First-principles data

polar Pca2₁ HfO2 containing Y on 6.25% of cation sites together with compensating O-site vacancies on 1.56% of O sites, +3% biaxial strain relative to the polar phase's (111) plane, lowest-energy orientation for this phase, one Hf30Y2O63 SQS cell by r2SCAN+rVV10 (remark: not checked against measurements) → relative energy with respect to the ferroelectric Pca2_1 film 0.0 meV per formula unit